Simulation summary

crystal, symmetry, case, theory, remark, result
TaWMo4, Cmmm, -, r2SCAN, -, cell parameter a 4.493 Å; cell parameter along the b axis 9.553 Å; unit-cell parameter c 4.491 Å; calculated density 12.90 g/cm^3; mean nearest-neighbour distance 2.741 Å; smallest interatomic separation 2.729 Å
BaMnP2S8, P-3, -, N12, -, total magnetic moment per atom 0.25 μ_B/atom
Sr2Cu3Se2O2, I4/mmm, "V(Sr)[0], 36-atom host supercell", r2SCAN, "doubtful: a missing or small moment may come from starting with too little spin, or none", electronic DOS in a window of about ±0.4 eV centered on the Fermi energy 0.396 states/eV per atom
WMoIrAg, Pmma, "(001) slab, slab thickness = 9.8 Å", PET-OMat-S (machine-learned potential), -, γ_surf 2.57 J m-2
TiMoSi, Pnma, "(001) slab, slab thickness = 8.0 Å", r2SCAN+D3(BJ)-ATM, -, electronic DOS in a window of about ±0.2 eV centered on the Fermi energy 0.575 states/eV per atom
Ta2NbCN2, Cm, "V(C)[0] (next to 6 Ta), 36-atom host supercell", r2SCAN+SOC, -, electronic DOS in a window of about ±0.4 eV centered on the Fermi energy 0.361 states/eV per atom
Ca2RuRhO6, C2/m, "(110) slab, slab thickness = 5.9 Å", r2SCAN, -, electronic DOS in a window of about ±0.2 eV centered on the Fermi energy 0.392 states/eV per atom; spin polarisation in the vicinity of the Fermi level 2.72 %; largest atomic spin magnetic moment 1.135 Bohr magnetons
Mg2Sc2Ag3, R-3m, "Hf substituting for Sc, 1 in 8", r2SCAN, -, electronic DOS in a window of about ±0.4 eV centered on the Fermi energy 0.567 states/eV per atom
Ti4NiZn, P4/mmm, "(110) slab, slab thickness = 8.4 Å", HSE06, -, electronic DOS in a window of about ±0.2 eV centered on the Fermi energy 0.479 states/eV per atom; largest atomic spin magnetic moment 1.277 Bohr magnetons
Mg5Pt6Al, Immm, "Ni(Pt) (13-fold site), substituted fraction x = 1/12", HISS, -, electronic DOS in a window of about ±0.4 eV centered on the Fermi energy 0.183 states/eV per atom
Y2CF2, P-3m1, "(11-20) slab, slab thickness = 5.4 Å", HSE06, -, mean nearest-neighbour distance 2.296 Å; distance between the top and bottom atomic planes of the slab 3.802 Å; smallest interatomic separation 2.203 Å
La2PdAs, Cmcm, -, PET-OMat-S (machine-learned potential), -, V/N 28.2 Å^3/atom